Calculated properties

Cu₂Ni₂Co (space group R3̄m) by PBEsol+DMFT at 600 K with a fixed double counting -> magnetic-ion contribution to the states at the poorer edge of the DMFT gap (0 if there is no gap or a wide band sets it) 0.00 %
Fe₆Zn₂S₁₁ (space group C2) by r2SCAN meta-GGA -> crystallographic density Dx 3.46 g/cm³, formation energy with respect to competing phases 60 meV atom⁻¹, energy of cohesion 3.92 eV/atom